According to r2SCAN+rVV10, a free-standing (001) slab of polar orthorhombic (Pca21) HfO$_{2}$ with 8 cation layers (polar along c, 2 O removed from each face per 26 Å² cell and 2 F added per O removed, polarity labels refer to the as-cut slab) (remark: not checked against measurements; the film left that phase as it relaxed, and what it became depends on the search) has an excess stress per face along the cell's 5.01 Å edge (positive if tensile) of -10.01 N/m, an excess stress per face perpendicular to the cell's 5.01 Å edge (positive if tensile) of -7.55 N/m and a magnitude of the shear excess stress per face along the cell's 5.01 Å edge of 0.02 N/m.